Within r²SCAN+rVV10 with HSE06 band edges, the Si vacancy in BiSiTe3 [R-3, rhombohedral] (remark: further charges may be stable) is found to have a free-to-bound emission linewidth at 300 K (hole capture in charge state -3) of 0.23 eV.

Within HSE06, S on As's site next to a vacancy of Ga in zinc-blende GaAs [F-43m] (remark: v_Ga can rearrange into a lower defect) is found to have a binding energy E_b for p-type limit, E_F = E_v (isolated defects minus complex) of 0.73 eV, a binding energy E_b for E_F = E_v + E_g/2 (isolated defects minus complex) of 1.40 eV, a binding energy E_b for n-type limit, E_F = E_c (isolated defects minus complex) of 1.42 eV and a binding energy E_b for neutral pair from neutral constituents (isolated defects minus complex) of 2.07 eV.

Within r²SCAN, the (101) surface of Ti4O5 [I4/m] (ending in O over Ti) is found to have a surface energy per unit area of 1.52 J/m^2.

Al on C's site in MgB2C2 [Cmce] (site 16g at 0.12 0.17 0.22) was studied in r²SCAN with HSE06 band edges (remark: further charges may be stable), where its no. of unpaired e⁻ (charge +3) equals 0.00, its no. of unpaired e⁻ (charge +2) equals 1 and its no. of unpaired e⁻ (charge +1) equals 0.00.